Computed values

TM predicts that Sr2Cd2In6O12Te (space group Fmm2) has an average volume per atom of 21.7 Å3/atom.